DFT results

1. SrNiRuGe2 (space group I-4m2): MACE-MPA-0 (machine-learned potential) GH 38.92 GPa, Young's modulus (Voigt–Reuss–Hill average) 97.97 GPa, elastic modulus C11 127.7 GPa, elastic modulus C12 31.97 GPa, elastic modulus C13 51.51 GPa, elastic modulus C33 86.96 GPa
2. Ga1 La4 Mg3 (space group R3̄m), [11̄00] axis strained uniaxially by +1.5%: DFT (r2SCAN) mean atomic volume 30.3 Å^3/atom
3. Ge3 Sn2 (space group R3m): DFT (PBEsol) Debye temperature from elastic constants 262.8 K
4. Ca1 N1 Sb1 (space group P2₁/m): DFT (r2SCAN) mean atomic volume 20.7 Å^3/atom